Simulation summary

Task: estimate the r2SCAN+rVV10 result for the GaAs(110)-supported Re_6 cluster (bare support) (remark: this method missed its lab check; reactions weren't searched for, so a lower one may exist).
Answer: energy of a surface-bond-breaking form relative to the ground-state intact form -1.43 eV

Task: estimate the r2SCAN+rVV10 result for a cluster of 2 Ru atoms on α-cristobalite SiO2(101) with 4.9 surface Cl per nm² (remark: this method missed its lab check; reactions weren't searched for, so a lower one may exist).
Answer: energy of a surface-bond-breaking form relative to the ground-state intact form -2.43 eV

Task: estimate the GGA-PBEsol result for a 3-atom Al cluster on θ-TaN(0001), with a full layer of NH in the places of the next N (remark: an idealized termination; the same calculation in r2SCAN+rVV10 missed its lab check; reactions weren't searched for, so a lower one may exist).
Answer: energy of a surface-bond-breaking form relative to the ground-state intact form -1.94 eV

Q: What does r2SCAN+rVV10 give for Re_4/ML-MoTe2 (ML = monolayer) (remark: this method missed its lab check; reactions weren't searched for, so a lower one may exist)?
A: The energy of a surface-bond-breaking form relative to the ground-state intact form is -9.03 eV.